Q: What does HSEsol give for the (001) surface of Mn3Si4 (I4/mmm) (9.2 Å film)?
A: The computed E_gap is 0.00 eV.

Q: What does DFT-PBEsol give for the point defect La_{Ca} in Ca2Ni4InSb3 (C222, orthorhombic) (1 in every 6 substituted)?
A: The density of states within about 0.4 eV of the Fermi energy is 0.556 states/eV per atom.

Q: What does HISS give for the (110) surface of half-Heusler ZrPdGe (F-43m) (4.3 Å film)?
A: The computed minimum direct band gap is 1.086 eV.

Q: What does MACE-MPA-0 (machine-learned potential) give for ordered InAs0.6Sb0.4 (C2/m, monoclinic)?
A: The Voigt–Reuss–Hill shear modulus is 21.05 GPa, the E_Hill is 55.75 GPa, the VRH Poisson's ratio is 0.325, the speed of sound (longitudinal, polycrystalline) is 3.455 km/s, the transverse acoustic velocity vT in polycrystalline form is 1.761 km/s and the θD from the mean sound velocity is 199.6 K.

Q: What does r²SCAN+rVV10 give for Hf5NbRu4 (110) (P4/mmm, tetragonal) (9.1 Å slab)?
A: The WF is 4.43 eV.

Task: estimate the DFT-r2SCAN result for TaW3Mo4 (Pmmm, orthorhombic).
Answer: cell length a 3.170 Å, b-axis lattice constant 4.491 Å and cell length c 8.974 Å

Q: What does TPSS give for AlB2-type zirconium diboride (P6/mmm, hexagonal)?
A: The density of states within about 0.4 eV of the Fermi energy is 0.103 states/eV per atom.

Task: estimate the HISS+SOC result for a 2D sheet of HfPt2S6 (R-3, rhombohedral) (number of layers: 2).
Answer: electron affinity χ 4.37 eV

Q: What does DFT-r2SCAN give for the (111) surface of YbPt3 (Pm-3m) (9.3 Å film) (remark: doubtful)?
A: The mean nearest-neighbor separation is 2.816 Å, the slab thickness between the outermost nuclei is 7.668 Å and the shortest nearest-neighbor distance is 2.798 Å.

Task: estimate the mBEEF result for the point defect Ag_{Sn} (7-fold site) in Ru3Sn7 (Im-3m, cubic) (1 in every 28 substituted) (remark: doubtful: it includes the strain energy of another functional's geometry).
Answer: substitution energy E_sub 1.72 eV

Task: estimate the r²SCAN+rVV10 result for the (010) surface of Lu2Si2O7 (P21/c) (5.3 Å film).
Answer: VBM depth below vacuum 6.72 eV

Q: What does r²SCAN+D3(BJ) give for ScAgF4 (010) (P2_1/c, monoclinic) (12.9 Å slab) (remark: doubtful: it includes the strain energy of another functional's geometry)?
A: The surface energy σ is 0.81 J m-2.

Task: estimate the DFT-HSE06 result for TaWIr3Co3 (Amm2).
Answer: density of states within about 0.4 eV of the Fermi energy 0.259 states/eV per atom, spin polarisation near the Fermi level 3.58 % and largest local magnetic moment (spin contribution) 1.758 μB

Q: What does DFT-PBEsol give for Ni substituting for Ti (15-fold site) in Ti5Si3 (P63/mcm) (1 in 20)?
A: The substitution energy E_sub is 1.44 eV.

Q: What does DFT-r2SCAN give for InNiF6 (R-3, rhombohedral)?
A: The V/N is 12.8 A^3/atom.

Q: What does HISS+SOC give for Cs2RuO2Cl4 (100) (I4/mmm, tetragonal) (3.6 Å slab)?
A: The computed minimum direct band gap is 4.088 eV.